Computed values

CsAgPuSeS2 (P21/m)
functional: r2SCAN+rVV10
dNN(Ag–S): 2.53 Å
dNN(Ag–Se): 2.70 Å
dNN(Pu–S): 2.71 Å
dNN(Cs–S): 3.51 Å

HgRuCl6 (C2/m)
functional: r2SCAN+rVV10
dNN(Ru–Cl): 2.27 Å
dNN(Hg–Cl): 2.59 Å

cubic Cs2LiBiF6 (Fm-3m, cubic)
functional: r2SCAN meta-GGA
dNN(Li–F): 2.17 Å
dNN(Bi–F): 2.28 Å
dNN(Cs–F): 3.15 Å

PrAgPb (P63mc)
functional: r2SCAN meta-GGA
dNN(Ag–Pb): 2.90 Å
dNN(Pr–Ag): 3.19 Å

orthorhombic LaVS3 (Pnma, orthorhombic)
functional: r2SCAN meta-GGA
dNN(V–S): 2.30 Å
dNN(La–S): 2.98 Å

tetragonal Cu10Mn2Sb4S13 (I-42m, tetragonal)
functional: r2SCAN meta-GGA
dNN(Cu–S): 2.23 Å
dNN(Mn–S): 2.36 Å
dNN(Sb–S): 2.43 Å

monoclinic La4CAs (C2/c, monoclinic)
functional: r2SCAN meta-GGA
dNN(La–C): 2.54 Å
dNN(La–As): 3.05 Å

hexagonal Gd3Pt5 (P-62m, hexagonal)
functional: r2SCAN meta-GGA
Pt–Pt nearest-neighbor distance: 2.74 Å
dNN(Gd–Pt): 2.95 Å

monoclinic Ce4N2SCl (P2/m, monoclinic)
functional: r2SCAN meta-GGA
dNN(Ce–N): 2.54 Å
dNN(Ce–S): 2.93 Å
dNN(Ce–Cl): 2.96 Å

trigonal Ni2ZnIn2 (P-3m1, trigonal)
functional: r2SCAN meta-GGA
dNN(Ni–Zn): 2.52 Å
dNN(Ni–In): 2.56 Å

monoclinic Bi8AuAsCl9 (P21/c, monoclinic)
functional: r2SCAN+rVV10
dNN(Au–As): 2.56 Å
dNN(Bi–Cl): 2.66 Å
dNN(Bi–Au): 2.88 Å

triclinic C11H14ClNO3S (P-1, triclinic)
functional: r2SCAN+rVV10
dNN(H–N): 1.02 Å
dNN(C–H): 1.08 Å
dNN(C–O): 1.22 Å
C–C nearest-neighbor distance: 1.39 Å
dNN(O–S): 1.43 Å
dNN(C–Cl): 1.73 Å

tetragonal ZrIr4Zn2Sn (P4/mmm, tetragonal)
functional: r2SCAN meta-GGA
dNN(Ir–Sn): 2.70 Å
dNN(Ir–Zn): 2.70 Å
dNN(Zr–Ir): 2.75 Å

tetragonal SnBiSb2 (P4/mmm, tetragonal)
functional: r2SCAN+rVV10
dNN(Bi–Sb): 3.11 Å
dNN(Sn–Sb): 3.11 Å

trigonal HoErGeBr2 (P3m1, trigonal)
functional: r2SCAN+rVV10
dNN(Er–Ge): 2.82 Å
dNN(Ho–Ge): 2.83 Å
dNN(Er–Br): 2.92 Å
dNN(Ho–Br): 2.93 Å

cubic CaLa3S4 (Pm-3m, cubic)
functional: r2SCAN+rVV10
dNN(Ca–S): 2.92 Å
dNN(La–S): 2.92 Å

tetragonal SrRh2Zn2 (I4/mmm, tetragonal)
functional: r2SCAN meta-GGA
Rh–Rh nearest-neighbor distance: 2.49 Å
dNN(Rh–Zn): 2.52 Å
dNN(Sr–Rh): 3.28 Å

AcFeTcO6 (P312)
functional: r2SCAN+U
dNN(Tc–O): 1.91 Å
dNN(Fe–O): 2.00 Å
dNN(Ac–O): 2.54 Å

tetragonal AgPbFeF6 (P42nm, tetragonal)
functional: r2SCAN+U
dNN(Fe–F): 1.94 Å
dNN(Ag–F): 2.39 Å
dNN(Pb–F): 2.41 Å

K2AgCl4 (P4/mmm)
functional: r2SCAN+rVV10
dNN(Ag–Cl): 2.43 Å
dNN(K–Cl): 3.22 Å

rhombohedral Y3CmZr4O14 (R-3m, rhombohedral)
functional: r2SCAN meta-GGA
dNN(Zr–O): 2.08 Å
dNN(Y–O): 2.26 Å
Cm–O nearest-neighbor distance: 2.35 Å

rhombohedral Y2Cr2Co15 (R-3m, rhombohedral)
functional: r2SCAN meta-GGA
Cr–Cr nearest-neighbor distance: 1.91 Å
Co–Co nearest-neighbor distance: 2.39 Å
dNN(Y–Co): 2.91 Å

tetragonal Mg30MnTiO32 (P4/mmm, tetragonal)
functional: r2SCAN+U
dNN(Mg–O): 2.05 Å
dNN(Mn–O): 2.16 Å
dNN(Ti–O): 2.16 Å

Zr2VAu (P4/mmm)
functional: r2SCAN meta-GGA
dNN(Zr–V): 2.90 Å
dNN(Zr–Au): 2.96 Å

orthorhombic LiCrCl4 (Imma, orthorhombic)
functional: r2SCAN+U
dNN(Cr–Cl): 2.33 Å
dNN(Li–Cl): 2.50 Å

hexagonal Ca3Mg (P63/mmc, hexagonal)
functional: r2SCAN meta-GGA
Ca–Ca nearest-neighbor distance: 3.65 Å
dNN(Ca–Mg): 3.69 Å

Mn(CO3)(SO4) (P21/m)
functional: r2SCAN+U+rVV10
dNN(C–O): 1.20 Å
dNN(S–O): 1.46 Å
dNN(Mn–O): 1.85 Å

tetragonal TiPd6Hg (P4/mmm, tetragonal)
functional: r2SCAN meta-GGA
Pd–Pd nearest-neighbor distance: 2.72 Å
dNN(Ti–Pd): 2.72 Å
dNN(Pd–Hg): 2.78 Å

monoclinic CdC6O4Cl2·3H2O (C2/c, monoclinic)
functional: r2SCAN+rVV10
dNN(H–O): 0.97 Å
dNN(C–O): 1.25 Å
C–C nearest-neighbor distance: 1.39 Å
dNN(C–Cl): 1.73 Å
dNN(Cd–O): 2.25 Å

Na3AlCr2S6 (C2/m)
functional: r2SCAN meta-GGA
dNN(Al–S): 2.43 Å
dNN(Cr–S): 2.44 Å
dNN(Na–S): 2.82 Å

tetragonal Y2Ni4GeAs3 (P-4m2, tetragonal)
functional: r2SCAN meta-GGA
dNN(Ni–As): 2.32 Å
dNN(Ni–Ge): 2.36 Å
dNN(Y–As): 3.07 Å

AuCu3-type ScIn3 (Pm-3m)
functional: r2SCAN meta-GGA
dNN(Sc–In): 3.18 Å